DFT results

## monoclinic Br32 Hg1 Li8 Sn11 (C2/m), (001) slab
r2SCAN results
remark: may be polar
surface energy σ: 0.1 J/m2

## cubic In5 Rh3 Te2 (I-43m), (111) slab
PBEsol results
surface energy σ: 0.7 J/m2

## cubic Ta1 Ti1 W2 (Fm-3m), (100) slab
r2SCAN results
surface energy σ: 3.0 J/m2

## rhombohedral Au2 C2 Si1 Ti4 (R3m), (0001) slab
r2SCAN results
surface energy σ: 0.8 J/m2

## β-As2Te3, (0001) slab
r2SCAN+D4 results
surface energy σ: 0.1 J/m2

## hexagonal Hf7 N1 (P6_3/mmc), (11-23) slab
PBEsol results
surface energy σ: 2.2 J/m2

## monoclinic Ag2 Hg1 S3 Se1 Sn1 (Cm), (010) slab
r2SCAN+rVV10 results
remark: perhaps lowered by a distortion
surface energy σ: 0.5 J/m2

## orthorhombic Ag1 Mo1 Na1 O4 (Imma), (001) slab
r2SCAN results
surface energy σ: 0.3 J/m2

## cubic Cu3 La3 Se2 Sn2 (I2_13), (211) slab
r2SCAN results
surface energy σ: 0.8 J/m2

## monoclinic Cs1 Hf3 N5 Sc1 (P2/m), (001) slab
r2SCAN+rVV10 results
surface energy σ: 0.0 J/m2

## orthorhombic Ga1 Hf3 N1 (Cmcm), (130) slab
r2SCAN results
surface energy σ: 1.9 J/m2

## ThPaC2 (R-3m), (10-14) surface
r2SCAN+rVV10 results
surface energy σ: 1.2 J/m2

## tetragonal Li2 Mg1 Si1 Te4 (I-42m), (001) slab
r2SCAN+rVV10 results
surface energy σ: 0.4 J/m2

## tetragonal Ba2 Li1 Os6 Si6 Y2 (I4/mmm), (001) slab
r2SCAN results
surface energy σ: 0.3 J/m2

## Sc2WRe3 (P63/mmc), (0001) surface
r2SCAN results
surface energy σ: 2.7 J/m2

## trigonal Ga2 S2 Se2 Zr1 (P3m1), (01-16) slab
r2SCAN results
remark: may be polar
surface energy σ: 0.5 J/m2